| crystal | case | theory | remark | result |
|---|---|---|---|---|
| a Ge dangling bond (backed by three O) with added H near the interface of GeO2 on Ge(001) | 3.6 Å into the amorphous GeO2 from interface 2 | HISS | one site in one model; a nearby site is lower; a lower state of another sort isn't counted; a lower structure may be missing; not checked against measurements | defect passivation energy with chemical potentials set by H2 molecules (Fermi energy at Ge midgap, negative if exothermic) -1.43 eV |
| dangling bond on a Si atom bonded to three N, with H added, near the interface of Si3N4 on the polar orientations of GaN | 5.1 Å deep in a-Si3N4 on N-face GaN (000-1), interface 2 | r2SCAN meta-GGA | one site in one model; a lower structure may be missing; not checked against measurements | passivation energy referenced to molecular H2 (negative = exothermic, EF at mid-gap of GaN) -1.69 eV |
| P on Si's site with added H near the interface of HfO2 on Si(001) | 3.1 Å into the Si from interface 1, the upper (001) face of Si against HfO2 | HISS | one site in one model; its depth differs with its charge; not checked against measurements | defect passivation energy with chemical potentials set by H2 molecules (Fermi energy at Si midgap, negative if exothermic) -0.58 eV |
| oxygen vacancy with incorporated hydrogen near the interface between amorphous SiO2 and the amorphous InGaZnO4 beneath it | 1.5 Å deep in a-SiO2, measured from interface 2 | HSE06 hybrid DFT | one site in one model; includes a wider rearrangement of the stack; an unsure charge correction; the passivant doesn't stay bonded at the defect; not checked against measurements | energy of reaction for passivation, atoms referenced to H2 molecules, Fermi energy at midgap of a-InGaZnO4 (negative = exothermic) -2.07 eV |
| complex of a Ga vacancy and 3 added H near the a-Al2O3/a-InGaZnO4 interface | 2.2 Å deep in a-InGaZnO4, measured from interface 1 | HSE06 hybrid DFT | one site in one model; includes a wider rearrangement of the stack; not checked against measurements | energy of reaction for passivation, atoms referenced to H2 molecules, Fermi energy at midgap of a-InGaZnO4 (negative = exothermic) -6.30 eV |
| ordinary As-As bond with an additional hydrogen atom close to the interface between an Al2O3 overlayer and As-terminated GaAs(001) | at a depth of 1.0 Å in GaAs, measured from interface 1 between its upper As-terminated (001) face and Al2O3 | HSE06 hybrid DFT | one site in one model; not checked against measurements | passivation energy referenced to molecular H2 (negative = exothermic, EF at mid-gap of GaAs) 0.31 eV |
| interfacial N dangling bond backed by two Ga and one Al, with H added, in Si3N4 on the polar faces of Al0.25Ga0.75N | 1.0 Å deep in Al0.25Ga0.75N, interface 2, N-face (000-1) Al0.25Ga0.75N/Si3N4 | HISS | one site in one model; the defect moves or rebonds away from this site; a lower structure may be missing; not checked against measurements | passivation energy referenced to molecular H2 (negative = exothermic, EF at mid-gap of Al0.25Ga0.75N) -1.32 eV |
| an O vacancy with added 2 H near the interface of HfO2/SiO2 on Si0.75Ge0.25(001) strained to Si | 0.9 Å into the amorphous SiO2 from interface 1, the upper (001) face of Si0.75Ge0.25 against SiO2 | HISS | one site in one model; not checked against measurements | passivation energy referenced to molecular H2 (negative = exothermic, EF at mid-gap of Si0.75Ge0.25) -1.47 eV |
| V_Si-3H complex near the HfSiO4/Si(001) interface | distance from interface 1 3.1 Å, within Si, upper (001) face adjoining HfSiO4 | HSE06 hybrid DFT | one site in one model; includes a wider rearrangement of the stack; the defect moves or rebonds away from this site; not checked against measurements | defect passivation energy with chemical potentials set by H2 molecules (Fermi energy at Si midgap, negative if exothermic) -0.66 eV |
| Si vacancy with added H near the interface of SiO2 on Si0.75Ge0.25(001) strained to Si | Si0.75Ge0.25 side of interface 1, d = 0.9 Å | HSE06 hybrid DFT | one site in one model; the defect moves or rebonds away from this site; includes a wider rearrangement of the stack; the passivant doesn't stay bonded at the defect; not checked against measurements | passivation energy referenced to molecular H2 (negative = exothermic, EF at mid-gap of Si0.75Ge0.25) -0.71 eV |
| amorphous Al2O3/bixbyite In2O3(001) heterostructure containing a near-interface N_O center with extra H | 2.5 Å deep in bixbyite-phase In2O3, relative to interface 1 | HSE06 hybrid DFT | one site in one model; includes a wider rearrangement of the stack; an unsure charge correction; the passivant doesn't stay bonded at the defect; its depth differs with its charge; not checked against measurements | ΔE_pass (vs. molecular H2, EF at bixbyite In2O3 midgap, negative if exothermic) -1.77 eV |
| C on Si's site with added H near the interface of nitrided SiO2 on 4H-SiC(11-20) | 6.8 Å into the 4H-SiC from interface 1 | HISS | one site in one model; the passivant doesn't stay bonded at the defect; not checked against measurements | energy of the passivation reaction with atoms taken from or returned to H2 molecules, for a Fermi level in the middle of the 4H-SiC band gap (negative when exothermic) 0.69 eV |
| H-decorated V_Ga near the As-terminated interface of Al2O3 on In0.5Ga0.5As(001) | at a depth of 5.4 Å in In0.5Ga0.5As, measured from interface 1 between its upper As-terminated (001) face and Al2O3 | HSE06 hybrid DFT | one site in one model; the defect moves or rebonds away from this site; includes a wider rearrangement of the stack; not checked against measurements | passivation energy referenced to molecular H2 (negative = exothermic, EF at mid-gap of In0.5Ga0.5As) 0.22 eV |
| oxygen dangling bond (two aluminum neighbors) with added hydrogen close to the interface of amorphous Al2O3 on single-layer WSe2 | 1.5 Å deep in a-Al2O3, measured from interface 1 | HISS | one site in one model; a lower structure may be missing; not checked against measurements | passivation reaction energy (exothermic negative), exchanging atoms with H2 gas molecules, Fermi level at mid-gap of monolayer WSe2 -1.93 eV |